Calculations on C12H9BrO (Cc) with r2SCAN+rVV10 shifted to the HSE06 gap yield a refractive index at 589 nm (along b) of 1.64, a refractive index at 589 nm (nearly perpendicular to the ab plane) of 1.85 and a refractive index at 589 nm (at 7° from a) of 2.06.
Calculations on Tl3Sc2PaS6 (C2/m) with r2SCAN+rVV10 yield a magnetisation of 0.049 T and a spin polarisation at Fermi level of 15 %.